Computed values

When B2 NiMn (+0.8% uniaxial strain along [110]) is calculated with HSEsol (remark: without LO-TO splitting), the highest zone-center phonon frequency is 268 cm⁻¹.
We ran EAM (force field) on ZrNiCuAl (space group No. 187) (remark: without LO-TO splitting) and found that its highest zone-center phonon frequency is 303 cm⁻¹.
When CaPtPb2O6 (space group No. 65) (+4.5% uniaxial strain along [100], other dimensions held) is calculated with r2SCAN (remark: without LO-TO splitting), the highest zone-center phonon frequency is 573 cm⁻¹.
We ran SevenNet-l3i5 (machine-learned potential) on PtAl4 (space group No. 166) (remark: without LO-TO splitting) and found that its highest zone-center phonon frequency is 383 cm⁻¹.